Computed values

- orthorhombic GaSb<sub>4</sub>P<sub>2</sub>As<sub>3</sub> (space group Imm2, No. 44): r2SCAN meta-GGA (remark: without LO-TO splitting) highest zone-center phonon frequency 330 cm⁻¹
- orthorhombic silver tetrathioarsenate (Ag<sub>3</sub>AsS<sub>4</sub>) (space group Pmn2<sub>1</sub>, No. 31): r2SCAN meta-GGA lowest optical phonon at the zone centre (negative if imaginary) 25.56 cm⁻¹
- HfNbAl4 (space group F-43m): DFT (PBEsol) density of states within about 0.2 eV of the Fermi level 0.404 states/eV per atom, shear modulus (Hill average) 96.90 GPa, Young's modulus (Hill average) 234.7 GPa, elastic constant C11 274.7 GPa, elastic constant C12 65.88 GPa, elastic constant C44 92.19 GPa
- rhombohedral ordered SnS<sub>0.25</sub>Se<sub>0.25</sub>Te<sub>0.5</sub> (space group R3m, No. 160), ε<sub>biax</sub> = +1.2% in the (11-20) plane: r2SCAN meta-GGA lowest optical phonon at the zone centre (negative if imaginary) 26.66 cm⁻¹
- rhombohedral zirconium disulphide (ZrS<sub>2</sub>) (space group R-3m, No. 166), P = 2 GPa: r2SCAN+D3(BJ) lattice constant a 3.645 Å, lattice constant c 17.24 Å, density 3.901 g/cm³, mean distance to the nearest neighbour 2.551 Å, shortest distance from S to its first shell of neighbours 2.551 Å, longest distance from S to its first shell of neighbours 2.551 Å [measured: ZrS2 (C6 (CdI2 type), P-3m1) at ambient pressure: density = 3.87 g/cm³ (298 K)]
- CaAuZn3 (space group I4mm): PET-OMAD-S (machine-learned potential) bulk modulus 68 GPa
- hexagonal LuCo<sub>3</sub>B<sub>2</sub> (space group P6/mmm, No. 191): DFT (PBEsol) resistivity from phonons at 300 K (in the basal plane) 60.78 μΩ cm, resistivity from phonons at 300 K (along c) 5.462 μΩ cm, electron-phonon coupling constant λ 0.274, electrons' mean free path at 300 K 8.215 nm
- trigonal TiMoGeC<sub>3</sub> (space group P3m1, No. 156), ε<sub>biax</sub> = +0.8% in the (0001) plane: HSE06 hybrid DFT energy relative to the unstrained cell 2.094 meV/atom, mean in-plane stress, positive in tension 3.337 GPa